Simulation summary

Task: estimate the DFT-HSE06 result for Ti2TaNbSe8 (Cm).
Answer: DOS near EF (about ±0.4 eV) 0.280 states/eV per atom

Task: estimate the r²SCAN-L result for Pt3Pd13 (Amm2).
Answer: DOS near EF (about ±0.4 eV) 1.681 states/eV per atom

Task: estimate the r²SCAN-L result for an iodine-for-tellurium substitution (site 1 of 3) in Zr₅Te₆ (P-3m1) (site fraction 1/18).
Answer: DOS near EF (about ±0.4 eV) 0.628 states/eV per atom

Task: estimate the DFT-PBEsol result for a neutral Au vacancy in SrAuZnGa2 (I-4m2) (25-atom cell).
Answer: DOS near EF (about ±0.4 eV) 0.447 states/eV per atom

Q: What does OFR2 give for neutral palladium on the cadmium site in CaPdCd (Pnma) (simulation box of 24 atoms)?
A: The DOS near EF (about ±0.4 eV) is 0.402 states/eV per atom.

Task: estimate the DFT-r2SCAN result for a titanium-for-yttrium substitution in Y₂Sc₆O (Fm-3m) (site fraction 1/8).
Answer: DOS near EF (about ±0.4 eV) 1.443 states/eV per atom

Task: estimate the r²SCAN+D3(BJ) result for neutral zirconium on the rhenium site in ZrReSe₄ (P-1) (simulation box of 36 atoms).
Answer: DOS near EF (about ±0.4 eV) 0.365 states/eV per atom

Q: What does DFT-PBEsol give for ScIr₂In (Fm-3m) (remark: doubtful: the average over energy may be far from the value at the Fermi level itself, and can even change the other way)?
A: The DOS near EF (about ±0.4 eV) is 0.330 states/eV per atom.

Q: What does DFT-HSE06 give for neutral titanium on the cobalt site in Ti₃Co₂Al₃ (P-62m) (simulation box of 24 atoms)?
A: The DOS near EF (about ±0.4 eV) is 0.531 states/eV per atom.

Q: What does DFT-PBEsol give for FeCo₈Ni₃ (P-31m)?
A: The DOS near EF (about ±0.4 eV) is 1.087 states/eV per atom, the spin polarisation near the Fermi level is -57.25 % and the maximum spin magnetic moment on a single atom is 2.451 Bohr magnetons.

Q: What does BEEF-vdW give for a cadmium-for-aluminum substitution in Ti₃Cu₄Al₂ (P-3m1) (site fraction 1/8)?
A: The DOS near EF (about ±0.4 eV) is 0.599 states/eV per atom, the spin polarisation near the Fermi level is 14.59 %, the net spin magnetisation per cell is 6.077 Bohr magnetons and the maximum spin magnetic moment on a single atom is 0.658 Bohr magnetons.

Task: estimate the rev-vdW-DF2 result for Pt₂Al₃ (P-3m1).
Answer: DOS near EF (about ±0.4 eV) 0.190 states/eV per atom

Q: What does r²SCAN+D4+SOC give for Ag₂ZnIn (I4/mmm)?
A: The DOS near EF (about ±0.4 eV) is 0.275 states/eV per atom.

Q: What does DFT-HSE06 give for a neutral nickel vacancy defect (site 5 of 7) in Cr₂Ni₁₃ (P-1) (simulation box of 30 atoms)?
A: The DOS near EF (about ±0.4 eV) is 0.330 states/eV per atom, the spin polarisation near the Fermi level is -13.36 %, the net spin magnetisation per cell is 32.37 Bohr magnetons and the maximum spin magnetic moment on a single atom is 3.244 Bohr magnetons.

Q: What does AM05 give for TiAl3-type Pd₃In (I4/mmm) (remark: doubtful: the average over energy may be far from the value at the Fermi level itself, and can even change the other way)?
A: The DOS near EF (about ±0.4 eV) is 0.599 states/eV per atom.

Q: What does HSEsol give for a neutral gold vacancy defect in LaPdAuSn₂ (P4/nmm) (simulation box of 30 atoms)?
A: The DOS near EF (about ±0.4 eV) is 0.373 states/eV per atom.